orthorhombic C$_6$NbTa$_5$ [Cmmm, orthorhombic] was studied in WC, where its volume equals 11.0 Å³/atom. Within DFT (r2SCAN), orthorhombic In$_4$SSe$_2$Te [Fmm2, orthorhombic] ((001) biaxial strain, ε = -2%) is found to have an energy relative to the unstrained cell of 4.566 meV/atom and a mean in-plane stress, positive in tension of -1.260 GPa.